ScLa3O6 [R-3]; HSE06+BSE; refractive index at 589 nm including excitonic effects 2.091
Ta2W2Mo [I4mm], +3% uniaxial strain along [100], other dimensions held; SevenNet-l3i5 (machine-learned potential); lowest optical-branch frequency at the BZ center (negative for an imaginary mode) 76.31 cm-1
CuPd2In [Fm-3m]; PBEsol; density of states N(E) averaged over approximately EF ± 0.2 eV 0.404 states/eV per atom; average electron speed at the Fermi level 8.046 10⁵ m/s
Na2CsAs [Fm-3m]; AM05; reciprocal of the direction-averaged inverse hole effective mass 0.179 mₑ; elastic constant C11 38.47 GPa; elastic constant C12 9.46 GPa; elastic constant C44 0.17 GPa; shear modulus (VRH average) 9.24 GPa